Computed values

When an Ir-on-C substitution in 3C-SiC (net charge +1 per defect, number density 1 x 10^20/cm^3, scattering by free charge carriers excluded) is calculated with r²SCAN + T-matrix and Boltzmann transport (remark: this method missed its lab check on dopants that give free carriers; the defect's scattering is probably a little low), the reduction of the lattice thermal conductivity at 300 K is 67 % and the added thermal resistivity at 300 K is 4.1 m K/kW. We ran r²SCAN+rVV10 on a gain peak (mostly the O-H stretch of weakly hydrogen-bonded OH bonded to Si; the lower in wavenumber of 2 such) in the infrared difference spectrum (after less before, reacting groups only, field normal to the surface, 20 cm-1 line width) of the step O-H* + HfBr4 → O-HfBr3* + HBr on α-cristobalite SiO₂(101) with a single-silanol density of 4.9 nm⁻² (cell area 1.6 nm²) (remark: such values missed their lab check in r2SCAN+rVV10; the product may have lower forms) and found that its harmonic wavenumber is 3628 cm-1. We ran r²SCAN with semicore states on an O atom (bonded to 3 In and 1 Ga at 1.89 to 2.26 Å) in amorphous InGaZnO4 of low density (5.24 g/cm³) (defect-free, quenched sample 6) (remark: such values missed their lab check; a learned potential made the glass) and found that its quadrupole coupling C_Q of ¹⁷O is -2.40 MHz. When interstitial H in amorphous In-Ga oxide (In:Ga = 1:2) (180-atom sample no. 5) is calculated with r2SCAN (remark: a learned potential made the glass; not checked against measurements; the RPA puts such levels lower in energy), the transition level below conduction band (+1/-1, between each charge's most stable site, counting only the hydride at -1) is -0.81 eV and the transition level below conduction band (+1/-1, between each charge's most stable site) is -0.61 eV. We ran HSE06 on r²SCAN+rVV10 geometries on a vacuum-separated HfO₂ (010) slab containing 5 cation planes and constructed from the non-centrosymmetric orthorhombic structure (space group Pca2_1) (polar axis ∥ c, adsorbate-free) (remark: this method missed its lab check; it may have no barrier to the lower form; only metastable; the k-mesh can miss a band edge) and found that its ionisation energy (from the bulk band edge, face with the higher vacuum level) is 8.60 eV and its ionisation energy (from the bulk band edge, face with the lower vacuum level) is 8.52 eV. When antipolar o-Hf₀.₅Zr₀.₅O₂ (Pbca) with 12.5% of cation sites occupied by Al and 12.5% by Ta (σ = 0, single SQS configuration, Hf₁₂Zr₁₂Al₄Ta₄O₆₄) is calculated with HSE06 on r²SCAN+rVV10 geometries (remark: not checked against measurements), the highest filled level relative to the polar Pca21 phase's (aligned at the anions) is -0.02 eV and the lowest empty level relative to the polar Pca21 phase's (aligned at the anions) is -0.24 eV. We ran r²SCAN-D4//ωB97X-D3(BJ) on the gas-phase ion-pair formation e⁻ + Cu(acac)(N2) → Cu(N2)⁺ + acac⁻ + e⁻ (acac: acetylacetonato) (remark: not checked against measurements) and found that its thermochemical threshold energy at 0 K is 8.84 eV. When a Cl atom (in Cl3OW; bonded to W, and to Ni of the surface; one of 2 alike) of reacted WOCl4 (split into Cl3OW (on Ni and Si) and Cl (on Si)) on bare Pnma-NiSi(010) (shortest cell edge along b) (0.89 nm⁻² coverage) is calculated with r²SCAN on r²SCAN+rVV10 geometries (remark: the thin slab distorts; the surface is metastable, as it has a lower form; other products may be lower), the Bader charge of Cl (ground state) is -0.55 e, the Bader charge of Cl (with the core hole, counting its charge) is -0.02 e, the adsorbate's gain of Bader electrons with the core hole (which overstates the charge transfer) is 0.67 and the range of the initial-state Cl 2p3/2 shifts over the like atoms (highest less lowest) is 0.10 eV. We ran PBEsol ΔSCF on r²SCAN geometries on interstitial F next to interstitial H in CaF2 in Fm-3m (charge 0, atom: Ca with 9 F at 2.29 to 2.85 Å and 1 H at 2.43 Å, 2.4 Å from the defect) (remark: such values missed their lab check, which had only other elements) and found that its core-level Ca 2p binding-energy shift (relative to the perfect crystal) is 0.21 eV. We ran rev-vdW-DF2//r²SCAN+rVV10 on the reaction MoCp2H2 → MoH(C5H5)2* + H* (MoCp2H2 = bis(cyclopentadienyl)dihydridomolybdenum) at a full inhibitor layer of bis(dimethylamino)dimethylsilane (bound by SiMe2(NMe2)2 → SiC4H12N* + C2H6N*; 1.3 per nm²) on bare (110) face of tungsten (1.48 nm² supercell) (remark: not checked against measurements; the inhibitors move aside, over an unknown barrier; the top may be a constrained point on the way into the layer) and found that its transition-state energy (relative to the separated reactants) is 1.62 eV and its shift of the transition-state energy by the inhibitor (inhibited less uninhibited surface, each at its best site) is 6.10 eV. When a surface Ir atom (bonded to 9 Ir, and to Si of the adsorbate; level with the adsorbate-free surface's top heavy atom) beside intact adsorbed SiCl4 on adsorbate-free Ir (111) facet (0.98 nm⁻² coverage) is calculated with r²SCAN+rVV10 (remark: at best metastable, as a reacted form is lower), the shortest bond length Ir-Ir is 2.71 Å, the longest bond length Ir-Ir is 2.76 Å and the bond length Ir-Si (to the adsorbate) is 2.33 Å. When the gas-phase dissociative ionization e⁻ + GeCl3(NHtBu) → GeCl3⁺ + NHtBu + 2 e⁻ is calculated with PBE0-D3(BJ)//ωB97X-D3(BJ) (remark: not checked against measurements), the thermochemical threshold energy at 0 K is 11.76 eV. We ran PBE0-D3(BJ)/SMD//B3LYP-D4 on the acetic acid-assisted cleavage of the Si-Si bond in the Si model cluster Si(SiH₃)(OH)₂-SiH₃ by HF in water (1 M pre-complexed etchant, +3 explicit H2O, associative route) (remark: this method missed its lab check) and found that its Gibbs energy barrier at 25 °C (largest rise from the reactants or any minimum reached first) is 68.0 kJ/mol and its log10 of the Eyring rate per bond in s⁻¹ (25 °C, 1 mol/L of preassociated etchant) is 0.9. We ran PBEsol on the S atom at the [11̄00]-axis symmetric tilt grain boundary on the (112̄3) plane of hcp Ru (0.83 nm² per solute atom) (remark: the same calculation in r2SCAN missed its lab check) and found that its segregation energy from a substitutional site in bulk Ru (negative if bound) (most stable site) is -2.15 eV. We ran HISS on Mn on Hf's site in HfZrO4 in Pc (net spin 2 μB at charge +1 and 3 μB at charge 0) (remark: the spin is unsure; may be a broken-symmetry spin state; the host also self-traps holes; from an extrapolated curve; such barriers missed their lab check, and real ones can be far lower) and found that its classical capture barrier from the configuration-coordinate curves (hole capture at charge 0) is 0.00 eV. We ran r²SCAN+rVV10 on N,N'-diisopropylformamidine adsorbed on bare Cu(111) (associative (non-dissociative) adsorption at 0.67 nm⁻²) (remark: this method missed its lab check) and found that its adsorption energy (negative if bound) is -1.56 eV.